When BaNbBiO6 in P312 is calculated with GGA-PBEsol, the electron effective mass is 0.50 m_e.
When Ba2PbS3 in P-3m1 is calculated with r2SCAN+SOC, the electron effective mass is 0.41 m_e.
We ran HSE on Al$_4$P$_2$BiSb in P-4m2 and found that its electron effective mass is 0.25 m_e.
We ran TASK on BaSrLa$_4$Cd$_2$O$_{10}$ in I422 and found that its electron effective mass is 1.00 m_e.
When ZnSc4P4S in R3m is calculated with optB86b-vdW, the electron effective mass is 4.28 m_e.
We ran rVV10 on ZrPt$_2$S$_2$Se$_4$ in C2/m (remark: doubtful) and found that its electron effective mass is 0.60 m_e.
We ran GGA-PBEsol on MnGeF$_6$ in P-1 and found that its electron effective mass is 0.61 m_e.
When the gold niobium fluoride AuNbF$_6$ in Fm-3m is calculated with DFT-LDA (remark: doubtful), the electron effective mass is 4.15 m_e.
We ran r²SCAN on the yttrium indium tantalum oxide Y$_2$InTaO$_7$ in Ama2 and found that its electron effective mass is 0.58 m_e.
When the sodium mercury telluride Na$_2$HgTe in Fm-3m is calculated with DFT-LDA, the electron effective mass is 0.17 m_e.
When the zinc gallium hafnium nitride ZnGa$_2$HfN$_4$ in I-42m is calculated with DFT-LDA, the electron effective mass is 0.37 m_e.
We ran r²SCAN on Rb$_2$NaInI$_2$Cl$_2$ in P2/m and found that its electron effective mass is 0.67 m_e.
When HgCd$_3$S$_2$Se$_2$ in R3m is calculated with r²SCAN, the electron effective mass is 0.07 m_e.
When SbPO$_2$F$_6$ in P-1 is calculated with SG4, the electron effective mass is 1.04 m_e.
When the cesium lithium antimonide CsLi$_2$Sb in Fm-3m is calculated with HSE, the electron effective mass is 0.37 m_e.
When Ba$_2$Sb$_2$O$_7$ in C2/m is calculated with GGA-PBEsol, the electron effective mass is 0.54 m_e.
We ran DFT-LDA on the zinc aluminum oxide Zn$_3$Al$_2$O$_6$ in R3m and found that its electron effective mass is 0.29 m_e.
We ran AM05 on RbKPdCl4 in Pmmm (remark: doubtful) and found that its electron effective mass is 1.48 m_e.
When Rb$_2$AcYTe$_2$S$_2$ in P2/m is calculated with r2SCAN+SOC (remark: doubtful), the electron effective mass is 0.49 m_e.
We ran SCAN+rVV10 on K2CaCdBi2 in P-4m2 and found that its electron effective mass is 0.06 m_e.
We ran GGA-PBEsol on the cadmium zinc aluminum oxide CdZnAl$_4$O$_8$ in R3m and found that its electron effective mass is 0.32 m_e.
We ran r2SCAN+SOC on Al7P4SbAs2 in P1 (remark: doubtful) and found that its electron effective mass is 0.32 m_e.
When HgMg$_3$Te$_2$Se$_2$ in Cmm2 is calculated with LAK, the electron effective mass is 0.17 m_e.
We ran GGA-PBEsol on Cs$_4$Si$_2$AsP$_3$ in Cm and found that its electron effective mass is 0.54 m_e.